Simulation summary

Q: What does DFT (PBEsol) give for MnFe2Ge3 in Cmmm, orthorhombic?
A: The bulk modulus is 164 GPa.

Q: What does hybrid DFT (HSE06) give for PdCuIn2 in P-6m2, hexagonal?
A: The density of states within about 0.2 eV of the Fermi level is 0.349 states/eV per atom.